[LAK on r²SCAN geometries] a-InGaO (In:Ga = 1:5), O atom (bonded to 1 In and 2 Ga; 3.60 Å from the defect) at interstitial H (charge -1; as H on metal; nearest metals Ga at 1.7 Å, In at 1.8 Å, Ga at 2.3 Å, In at 2.8 Å and Ga at 3.6 Å) (remark: such values missed their lab check; a learned potential made the glass; usually not the lowest form at this charge): C_Q(¹⁷O) = 4.40 MHz
[r2SCAN meta-GGA] a-InZnO (In:Zn = 2:1), O atom (bonded to 2 In and 2 Zn; 2.51 Å from the defect) at interstitial H (charge -1; as a hydroxyl; nearest metals Zn at 2.5 Å, Zn at 2.6 Å, Zn at 2.6 Å, In at 2.7 Å and In at 2.8 Å) (remark: such values missed their lab check; a learned potential made the glass; it may ionize in a larger cell; metals trap two of the electrons, and in HSE06 such forms are almost never as stable as charge +1): C_Q(¹⁷O) = -2.12 MHz, asymmetry parameter η of the electric field gradient tensor = 0.27
[HSE06 on r²SCAN geometries] amorphous In-Ga oxide (In:Ga = 3:1), O atom (bonded to 3 In and 1 Ga at 1.96 to 2.28 Å), defect-free, quenched sample 5 (remark: such values missed their lab check; a learned potential made the glass): C_Q(¹⁷O) = -2.80 MHz
[r2SCAN meta-GGA] a-InZnO (In:Zn = 1:5), O atom (bonded to 1 In and 3 Zn; 3.59 Å from the defect) at an O vacancy holding one H (charge -1; as H on metal; the missing O was bonded to 2 In and 2 Zn; nearest metals Zn at 1.8 Å, Zn at 2.0 Å, In at 2.3 Å, In at 2.7 Å and Zn at 3.4 Å) (remark: such values missed their lab check; a learned potential made the glass; it may ionize in a larger cell; metals trap two of the electrons, and in HSE06 such forms are almost never as stable as charge +1): C_Q(¹⁷O) = 2.71 MHz, asymmetry parameter η of the electric field gradient tensor = 0.53
[LAK on r²SCAN geometries] amorphous phase of In-Ga-Zn-O with 10:1:1 cation stoichiometry, O atom (bonded to 3 In and 1 Zn; to 4 In without the defect; 3.05 Å from the defect) at an O vacancy holding one H (charge -1; as H on metal; the missing O was bonded to 4 In; nearest metals In at 2.0 Å, In at 2.4 Å, Zn at 2.6 Å, In at 2.8 Å and In at 2.8 Å) (remark: such values missed their lab check; a learned potential made the glass; it may ionize in a larger cell; metals trap two of the electrons, and in HSE06 such forms are almost never as stable as charge +1; includes a lasting rearrangement of the glass): C_Q(¹⁷O) = 3.50 MHz
[LAK on r²SCAN geometries] a-InGaO (In:Ga = 1:2), O atom (bonded to 1 In and 2 Ga; 2.37 Å from the defect) at interstitial H (charge +1; as a hydroxyl; nearest metals Ga at 2.5 Å, Ga at 2.7 Å, Ga at 2.7 Å, In at 2.7 Å and Ga at 3.3 Å) (remark: such values missed their lab check; a learned potential made the glass): C_Q(¹⁷O) = 5.24 MHz
[HSE06 on r²SCAN geometries] a-InZnO (In:Zn = 5:1), O atom (bonded to 4 In; 2.55 Å from the defect) at interstitial H (charge -1; as H on metal; nearest metals In at 1.8 Å, In at 2.1 Å, In at 2.8 Å, In at 3.1 Å and In at 3.2 Å) (remark: such values missed their lab check; a learned potential made the glass; usually not the lowest form at this charge): C_Q(¹⁷O) = -2.32 MHz
[r2SCAN meta-GGA] amorphous phase of In-Ga-Zn-O with 3:2:1 cation stoichiometry, O atom (bonded to 2 In, 1 Ga and 1 Zn; 3.50 Å from the defect) at an O vacancy (charge +2; the missing O was bonded to 1 In, 1 Ga and 1 Zn; nearest metals Ga at 2.2 Å, In at 2.5 Å, Zn at 2.6 Å, In at 3.1 Å and Ga at 3.5 Å) (remark: such values missed their lab check; a learned potential made the glass): C_Q(¹⁷O) = -2.76 MHz, asymmetry parameter η of the electric field gradient tensor = 0.81